Simulation summary

According to r2SCAN, a (100)-oriented surface of orthorhombic PrSiP3 (Pna21) (terminated by 2 P over Si) has a surface energy γ of 0.7 J/m^2.